With r2SCAN, we obtain for a free-standing (111) slab, 0.73 nm thick, of molybdenum in Im-3m, No. 229 (thickness: 8 atomic layers, top-side adsorbate: ordered H at 5.8 atoms/nm², temperature: 300 K, transport direction: [1-21]) (remark: not checked against measurements) a ballistic conductance per unit width for a Fermi level shift of -0.2 eV of 5.79 G₀/nm, a ballistic conductance per unit width for a Fermi level shift of -0.1 eV of 5.64 G₀/nm, a ballistic conductance per unit width for a Fermi level shift of +0.1 eV of 5.19 G₀/nm and a ballistic conductance per unit width for a Fermi level shift of +0.2 eV of 4.30 G₀/nm.
With r2SCAN, we obtain for a free-standing (111) slab, 0.78 nm thick, of ruthenium monoaluminide in Pm-3m, No. 221 (9 atomic layers, Al-terminated on both sides, ordered F adlayer of 6.5 atoms/nm² on the top surface, T = 300 K, transport along [10-1]) (remark: not checked against measurements) a ballistic conductance per unit width for a Fermi level shift of -0.2 eV of 5.88 G₀/nm, a ballistic conductance per unit width for a Fermi level shift of -0.1 eV of 5.25 G₀/nm, a ballistic conductance per unit width for a Fermi level shift of +0.1 eV of 5.86 G₀/nm and a ballistic conductance per unit width for a Fermi level shift of +0.2 eV of 5.71 G₀/nm.
Calculations on a free-standing (111) slab, 0.51 nm thick, of cobalt disilicide in Fm-3m, No. 225 (5-layer slab, Si-terminated on both sides, outermost Si–Si interlayer spacing 1.53 Å before relaxation, transport along [10-1] at 300 K) with r2SCAN (remark: not checked against measurements) yield a ballistic conductance divided by width (G_b/W) of 5.81 G₀/nm, a Sharvin conductance per unit cross section G_Sh/A of 0.881 ×10¹⁵ S/m², a bulk-normalized ballistic conductance per area of 1.10 and a CRTA conductivity divided by the bulk value at identical τ of 0.927.
With PBEsol, we obtain for a free-standing (0001) slab, 0.2 nm thick, of cobalt metal in P63/mmc, No. 194 (1 ML, T = 300 K, I ∥ [1-100]) (remark: not checked against measurements) a ballistic conductance divided by width (G_b/W) of 7.95 G₀/nm, a Sharvin conductance per unit cross section G_Sh/A of 3.11 ×10¹⁵ S/m², a bulk-normalized ballistic conductance per area of 2.86, a CRTA conductivity divided by the bulk value at identical τ of 3.34 and a percentage of ballistic conductance carried by majority-spin electrons of 20 %.
Calculations on a free-standing 1.81 nm thick (110) film of MoSi2 in I4/mmm (8 atomic layers, with 5.6 O atoms/nm² adsorbed in an ordered layer on the top face, 300 K, current along [1-1-1]) with r2SCAN (remark: not checked against measurements) yield a ballistic conductance divided by width (G_b/W) of 4.91 G₀/nm, a Sharvin conductance per unit cross section G_Sh/A of 0.210 ×10¹⁵ S/m², a bulk-normalized ballistic conductance per area of 1.55, a CRTA conductivity divided by the bulk value at identical τ of 0.875 and a fraction of the adsorbate-free film's ballistic conductance along the same lattice direction of 0.767.
Calculations on a free-standing (111) slab, 1.24 nm thick, of nickel disilicide in Fm-3m, No. 225 (12 atomic planes, both sides ending in Si 0.78 Å above the adjacent Ni plane as cut, ordered O overlayer adsorbed on the upper side at 8 atoms nm⁻², current in the [1-21] direction at 300 K) with PBEsol on rescaled r2SCAN geometries (remark: not checked against measurements) yield a ballistic conductance divided by width (G_b/W) of 7.41 G₀/nm, a Sharvin conductance per unit cross section G_Sh/A of 0.461 ×10¹⁵ S/m², a bulk-normalized ballistic conductance per area of 0.758, a CRTA conductivity divided by the bulk value at identical τ of 0.575 and a fraction of the adsorbate-free film's ballistic conductance along the same lattice direction of 0.865.
Calculations on a free-standing (100) slab, 0.48 nm thick, of wolfram in Im-3m, No. 229 (3-monolayer film, J ∥ [001], 300 K) with r2SCAN (remark: not checked against measurements; magnetic here, unlike the bulk, perhaps spuriously; functionals differ widely on its moments) yield a ballistic conductance per unit width for a Fermi level shift of -0.2 eV of 9.61 G₀/nm, a ballistic conductance per unit width for a Fermi level shift of -0.1 eV of 8.74 G₀/nm, a ballistic conductance per unit width for a Fermi level shift of +0.1 eV of 7.85 G₀/nm and a ballistic conductance per unit width for a Fermi level shift of +0.2 eV of 7.97 G₀/nm.
With RPBE on rescaled r2SCAN geometries, we obtain for a free-standing (11-20) slab, 1.1 nm thick, of osmium in P63/mmc, No. 194 (8-monolayer film, J ∥ [0001], 300 K) (remark: not checked against measurements; the relaxation wasn't fully converged; functionals differ widely on its moments) a ballistic conductance per unit width for a Fermi level shift of -0.2 eV of 13.7 G₀/nm, a ballistic conductance per unit width for a Fermi level shift of -0.1 eV of 15.2 G₀/nm, a ballistic conductance per unit width for a Fermi level shift of +0.1 eV of 14.6 G₀/nm and a ballistic conductance per unit width for a Fermi level shift of +0.2 eV of 13.2 G₀/nm.
With r2SCAN, we obtain for a free-standing (100) slab, 4.02 nm thick, of titanium(III) nitride in Fm-3m, No. 225 (19-monolayer film, J ∥ [011], 300 K) (remark: not checked against measurements) a ballistic conductance per unit width for a Fermi level shift of -0.2 eV of 58.8 G₀/nm, a ballistic conductance per unit width for a Fermi level shift of -0.1 eV of 61.0 G₀/nm, a ballistic conductance per unit width for a Fermi level shift of +0.1 eV of 64.4 G₀/nm and a ballistic conductance per unit width for a Fermi level shift of +0.2 eV of 67.5 G₀/nm.
Calculations on a free-standing (10-10) slab, 1.41 nm thick, of elemental ruthenium in P63/mmc, No. 194 (12 atomic layers, both surfaces Ru-terminated and cleaved 0.78 Å above the next layer, T = 300 K, transport along [1-210]) with PBEsol on rescaled r2SCAN geometries (remark: not checked against measurements; functionals differ widely on its moments) yield a ballistic conductance divided by width (G_b/W) of 25.2 G₀/nm, a Sharvin conductance per unit cross section G_Sh/A of 1.39 ×10¹⁵ S/m², a bulk-normalized ballistic conductance per area of 0.948, a CRTA conductivity divided by the bulk value at identical τ of 0.685 and a percentage of ballistic conductance carried by majority-spin electrons of 51 %.
With r2SCAN, we obtain for a free-standing (110) slab, 1.17 nm thick, of elemental tantalum in Im-3m, No. 229 (5-monolayer film, J ∥ [1-1-1], 300 K) (remark: not checked against measurements) a ballistic conductance per unit width for a Fermi level shift of -0.2 eV of 22.2 G₀/nm, a ballistic conductance per unit width for a Fermi level shift of -0.1 eV of 19.9 G₀/nm, a ballistic conductance per unit width for a Fermi level shift of +0.1 eV of 18.8 G₀/nm and a ballistic conductance per unit width for a Fermi level shift of +0.2 eV of 19.2 G₀/nm.
Calculations on a free-standing 1.06 nm thick (110) film of IrAl in Pm-3m (5 atomic layers, with 7.9 Cl atoms/nm² adsorbed in an ordered layer on the top face, 300 K, current along [001]) with PBEsol on rescaled r2SCAN geometries (remark: not checked against measurements; the adsorbed atoms are so close that they probably repel and overlap) yield a ballistic conductance per unit width for a Fermi level shift of -0.2 eV of 10.1 G₀/nm, a ballistic conductance per unit width for a Fermi level shift of -0.1 eV of 9.66 G₀/nm, a ballistic conductance per unit width for a Fermi level shift of +0.1 eV of 8.66 G₀/nm and a ballistic conductance per unit width for a Fermi level shift of +0.2 eV of 7.57 G₀/nm.
With r2SCAN, we obtain for a free-standing (110) slab, 1.77 nm thick, of copper in Fm-3m, No. 225 (14-monolayer film, J ∥ [1-10], 300 K) (remark: not checked against measurements) a ballistic conductance divided by width (G_b/W) of 27.0 G₀/nm, a Sharvin conductance per unit cross section G_Sh/A of 1.18 ×10¹⁵ S/m², a bulk-normalized ballistic conductance per area of 1.01 and a CRTA conductivity divided by the bulk value at identical τ of 0.950.
Calculations on a free-standing (0001) slab, 0.8 nm thick, of molybdenum monophosphide in P-6m2, No. 187 (5 atomic layers, Mo-terminated on both sides, ordered O adlayer of 5.5 atoms/nm² on the top surface, T = 300 K, transport along [11-20]) with r2SCAN (remark: not checked against measurements) yield a ballistic conductance divided by width (G_b/W) of 5.86 G₀/nm, a Sharvin conductance per unit cross section G_Sh/A of 0.572 ×10¹⁵ S/m², a bulk-normalized ballistic conductance per area of 0.953 and a CRTA conductivity divided by the bulk value at identical τ of 0.388.
With r2SCAN, we obtain for a free-standing (010) slab, 1.84 nm thick, of nickel monosilicide in Pnma, No. 62 (thickness: 11 atomic layers, top-side adsorbate: ordered N at 3.5 atoms/nm², temperature: 300 K, transport direction: [100]) (remark: not checked against measurements) a ballistic conductance per unit width for a Fermi level shift of -0.2 eV of 11.1 G₀/nm, a ballistic conductance per unit width for a Fermi level shift of -0.1 eV of 11.1 G₀/nm, a ballistic conductance per unit width for a Fermi level shift of +0.1 eV of 12.1 G₀/nm and a ballistic conductance per unit width for a Fermi level shift of +0.2 eV of 12.8 G₀/nm.
With PBEsol on rescaled r2SCAN geometries, we obtain for a free-standing 0.67 nm thick (110) film of Rh in Fm-3m (5 atomic layers, 300 K, current along [1-10]) (remark: not checked against measurements; functionals differ widely on its moments) a ballistic conductance per unit width for a Fermi level shift of -0.2 eV of 13.6 G₀/nm, a ballistic conductance per unit width for a Fermi level shift of -0.1 eV of 15.8 G₀/nm, a ballistic conductance per unit width for a Fermi level shift of +0.1 eV of 14.4 G₀/nm and a ballistic conductance per unit width for a Fermi level shift of +0.2 eV of 15.4 G₀/nm.